{"formula": "gallium aluminum antimonide GaAlSb2", "sg": "I-42d, No. 122", "case": "H interstitial (H_i)", "xc": "DD-RSH-CAM", "(+/-) charge transition level above the VBM [eV]": 0.47, "(+/-) charge transition level below the CBM [eV]": 0.99}
{"formula": "Cu2ZnOsO6", "sg": "C2/c", "xc": "r2SCAN+U", "V_zz at the Os nucleus [×10²¹ V/m²]": -20.8, "asymmetry parameter η of the Os EFG tensor": 0.01, "unsigned quadrupole coupling constant (QCC) of Os [MHz]": 432, "frequency of the uppermost Os NQR line [MHz]": 216}
{"formula": "Ca-Ir-In-Sn compound CaIr4In2Sn4", "sg": "I-42m, No. 121", "case": "Ir-193 Moessbauer spectrometry", "xc": "r²SCAN", "quadrupolar splitting for Ir [mm/s]": 1.93, "V_zz at the Ir nucleus [×10²¹ V/m²]": 11.5, "asymmetry parameter η of the Ir EFG tensor": 0.74}
{"formula": "C9H5N", "sg": "P-1, No. 2", "xc": "r2SCAN+rVV10 shifted to the HSE06 gap", "ν_d": 12}